- Mg3Zn3Te5Se [Cm, no. 8]: r2SCAN+rVV10 cell volume per atom 29.1 Å3/atom
- PdIn2 [Fm-3m, no. 225]: r2SCAN density of states N(E) averaged over approximately EF ± 0.2 eV 0.359 states/eV per atom, ⟨vF⟩ 12.27 10⁵ m/s, orientationally averaged unscreened plasma frequency 8.190 eV, orientationally averaged ρλ figure of merit 9.208 10⁻¹⁶ Ω m²
- BaYAgSTe2 [Cmcm]: PET-OMAD-S (machine-learned potential) isotropic shear modulus μ (Hill approximation) 26.64 GPa, Hill-averaged Young's modulus 66.62 GPa, ω_max(Γ) of the simulation cell 243.4 cm-1, νH 0.250, isotropic aggregate VP 3.614 km/s, polycrystalline transverse sound velocity 2.086 km/s
- WZr2TiN4 [Pmm2, no. 25]: SevenNet-l3i5 (machine-learned potential) isotropic shear modulus μ (Hill approximation) 104.3 GPa, Hill-averaged Young's modulus 278.1 GPa, νH 0.333, isotropic aggregate VP 6.898 km/s, polycrystalline transverse sound velocity 3.454 km/s, Debye temperature (elastic) 516.1 K